Calculated properties

Within GW (G0W0@PBE), InAl3O6 (R3) is found to have a theoretical direct band gap of 5.915 eV. Within SevenNet-0 (machine-learned potential), TaW2MoP4 (No. 25) (+2% uniaxial deformation along [100]) is found to have a mean atomic volume of 15.0 Å^3/atom. Mn2Ir4HgGe (No. 166) (+3% equibiaxial strain in (0001)) was studied in DFT-r2SCAN, where its near-Fermi-level density of states (DOS, window half-width ≈ 0.2 eV) equals 0.509 states/eV per atom, its spin polarization near EF equals 66.18 %, its highest spin magnetic moment among all atomic sites equals 3.812 μB, its elastic strain energy equals 31.14 meV per atom and its average in-plane stress (tensile positive) equals 10.78 GPa. Within DFT-r2SCAN, SrFe2Mn2O8 (No. 148) is found to have a highest spin magnetic moment among all atomic sites of 3.880 μB. Ga3AlO6 (No. 8) (-2% uniaxial deformation along [001]) was studied in DFT-PBEsol, where its a-axis lattice constant equals 12.28 Å, its unit-cell parameter b equals 3.005 Å, its unit cell dimension c equals 5.659 Å, its calculated density equals 5.428 g cm⁻³, its ⟨dNN⟩ equals 1.853 Å and its minimum first-shell coordination distance d_min of Ga equals 1.823 Å. HfSi2O6 (C222) (at 8 GPa) was studied in HSE06@PBE, where its theoretical VBM–CBM gap equals 6.71 eV. ZrMoN2 (No. 164) (under 7.5 GPa pressure) was studied in DFT (LDA), where its near-Fermi-level density of states (DOS, window half-width ≈ 0.2 eV) equals 0.301 states/eV per atom. Within PET-OMat-S+D3(BJ) (machine-learned potential), Zn3InGaO6 (No. 160) (+3.6% uniaxial deformation along [1-100]) is found to have a mean atomic volume of 12.2 Å^3/atom. Within DFT-PBEsol, PtNi3 (No. 65) is found to have a formation energy of -0.04 eV per atom. Within MACE-MPA-0 (machine-learned potential), Mg2CdPb (No. 25) (-3% equibiaxial strain in (100)) is found to have an elastic strain energy of 3.578 meV per atom and an average in-plane stress (tensile positive) of -0.569 GPa. cubic potassium bromoplatinate was studied in GW (G0W0@PBE), where its theoretical VBM–CBM gap equals 2.56 eV. Within DFT-PBE, PtAgCu2 (No. 166) is found to have a mean atomic volume of 14.5 Å^3/atom.